DFT results

Hf2TaSe6 in C2/m, no. 12 was studied in r2SCAN+SOC (remark: doubtful: it includes the strain energy of another functional's geometry), where its formation energy from the elements equals -1.30 eV/atom.
BaLaNSe in Pca2_1, no. 29 was studied in r2SCAN meta-GGA, where its formation energy from the elements equals -1.87 eV/atom.
Within r2SCAN meta-GGA, RhPtNi2 in P4mm, no. 99 (remark: doubtful: it includes the strain energy of another functional's geometry) is found to have a formation energy from the elements of 0.00 eV/atom.
Within r2SCAN meta-GGA, CaTa3O8 in Cm, no. 8 is found to have a formation energy from the elements of -3.07 eV/atom.
Within PET-OMAD-S (machine-learned potential), Rh2In2Sn in P-3m1, no. 164 is found to have a formation energy from the elements of -0.44 eV/atom.
Pt2AgCu4 in R3m, no. 160 was studied in PET-MAD-S 1.6 (machine-learned potential), where its formation energy from the elements equals -0.04 eV/atom.
SnTiNb2S8 in C2, no. 5 was studied in BEEF-vdW, where its formation energy from the elements equals -0.92 eV/atom.
Pd2Ag7 in P-31m was studied in MS1 (remark: doubtful: it includes the strain energy of another functional's geometry), where its formation energy from the elements equals -0.03 eV/atom.
La3N2S in P-3m1, no. 164 was studied in r2SCAN meta-GGA, where its formation energy from the elements equals -1.86 eV/atom.
Be4Hg2Zn2Te5Se3 in Cm was studied in r2SCAN meta-GGA, where its formation energy from the elements equals -0.44 eV/atom.
MnP-type zirconium monotelluride was studied in SevenNet-0 (machine-learned potential), where its formation energy from the elements equals -0.88 eV/atom.
Within r2SCAN+D3(BJ), Ni5SiSeS in Cmcm, no. 63 is found to have a formation energy from the elements of -0.47 eV/atom.